First-principles data

Sn2GeSSe5 (P3m1, No. 156) by rVV10 => formation enthalpy -0.23 eV per atom
stannite Cu2HgGeS4 (I-42m, No. 121) by DFT (r2SCAN) => formation enthalpy -0.40 eV per atom
ordered LaIn0.5Al0.5 (P4/mmm, No. 123) by DFT (r2SCAN) => formation enthalpy -0.51 eV per atom
Ni7Ag (Fm-3m) by rev-vdW-DF2 => formation enthalpy 0.14 eV per atom
ordered In0.4Ga0.4Al0.2As0.8P0.2 (Cm, No. 8) by DFT (r2SCAN) => formation enthalpy -0.45 eV per atom
SrMg6Al2 (P4/mmm, No. 123) by OFR2 => formation enthalpy -0.08 eV per atom
La2SnSe (R-3m, No. 166) by SCAN+rVV10 (remark: doubtful: it includes the strain energy of another functional's geometry) => formation enthalpy -1.56 eV per atom
ordered Mg0.75Cd0.25At2 (I-42m, No. 121) by PET-MAD-S 1.6+D3(BJ) (machine-learned potential) => formation enthalpy -0.94 eV per atom
ordered Mg1.75Zn0.25Ge (P-43m, No. 215) by PET-OMAD-S (machine-learned potential) => formation enthalpy -0.23 eV per atom
MgPb2SnTe4 (P2/m, No. 10) by r2SCAN+rVV10 => formation enthalpy -0.55 eV per atom
AlZrSiN (P6_3mc, No. 186) by DFT (r2SCAN) => formation enthalpy -0.33 eV per atom
Ag2In2Sb (P-3m1, No. 164) by hybrid DFT (HSE06) => formation enthalpy 0.06 eV per atom
ordered InTe0.25Se0.25S0.5 (R3m, No. 160) by HSE06+D3(BJ) => formation enthalpy -0.57 eV per atom
ordered Sr0.5Ca0.5Sc2O4 (F-43m, No. 216) by MACE-MPA-0+D3(BJ) (machine-learned potential) => formation enthalpy -3.58 eV per atom
PdAuZn (I4mm, No. 107) by DFT (LDA) => formation enthalpy -0.35 eV per atom
LiSi2P3 (Imm2, No. 44) by r2SCAN-L => formation enthalpy -0.35 eV per atom
K2HgSe2 (I4/mmm, No. 139) by DFT (r2SCAN) => formation enthalpy -1.00 eV per atom
Sr2PtZn (P4/mmm, No. 123) by DFT (LDA) => formation enthalpy -0.44 eV per atom
Cd4BeSe2Te3 (Imm2, No. 44) by DFT (r2SCAN) => formation enthalpy -0.59 eV per atom
LaNiGa3 (I4mm, No. 107) by AM05 (remark: doubtful: it includes the strain energy of another functional's geometry) => formation enthalpy -0.65 eV per atom
CdBeZn2S4 (P3m1, No. 156) by hybrid DFT (HSE06) => formation enthalpy -0.90 eV per atom
ordered PbSe0.8Te0.2 (C2/m, No. 12) by PET-OMAD-S (machine-learned potential) => formation enthalpy -0.49 eV per atom
ordered Rb0.5Na0.5MgBi (P4mm, No. 99) by PBEsol+D3(BJ) => formation enthalpy -0.46 eV per atom
Mg3Ga2O6 (R3m, No. 160) by DFT-PBEsol => formation enthalpy -2.30 eV per atom
GaAlAsN (P3m1, No. 156) by SCAN (remark: doubtful: it includes the strain energy of another functional's geometry) => formation enthalpy -0.36 eV per atom
TiNbAl (Imm2, No. 44) by DFT (r2SCAN) => formation enthalpy -0.27 eV per atom
V2Pd (P4/nmm, No. 129) by r2SCAN+D3(BJ)-ATM+SOC => formation enthalpy -0.19 eV per atom
silica (I-42d, No. 122) by RPA@r2SCAN => formation enthalpy -3.04 eV per atom [experimental value: SiO2 (phase not stated): formation enthalpy -908.3 kJ/mol (298 K)]
NaCuF2 (R-3m, No. 166) by DFT (r2SCAN) => formation enthalpy -2.12 eV per atom
In2ZrN2 (R-3m, No. 166) by RPA@r2SCAN => formation enthalpy -0.61 eV per atom
ordered BaSrZn0.5Cd0.5 (Amm2, No. 38) by r2SCAN+SOC => formation enthalpy -0.19 eV per atom
ordered Ta0.5Nb0.5N (Pmma, No. 51) by DFT (r2SCAN) => formation enthalpy -1.28 eV per atom